r²SCAN gives Be2Cu4SiGeSe8 (space group Imm2) a mean distance from Ge to its 4 nearest neighbours of 2.446 Å.

r²SCAN predicts that Pb2SnGe2Si (space group Cm, No. 8) has a mean distance from Ge to its 4 nearest neighbours of 2.638 Å and a mean distance from Pb to its 4 nearest neighbours of 2.793 Å.

r²SCAN gives SnBa2GeO6 (space group P21, No. 4) a mean distance from Ge to its 4 nearest neighbours of 1.785 Å and a mean distance from Sn to its 4 nearest neighbours of 2.004 Å.

PBEsol gives GeSi2N4 (space group P21/m) a mean distance from Ge to its 4 nearest neighbours of 1.830 Å.

r²SCAN gives PbGe3Si4C4Sn4 (space group C2, No. 5) a mean distance from Ge to its 4 nearest neighbours of 2.526 Å and a mean distance from Pb to its 4 nearest neighbours of 2.660 Å.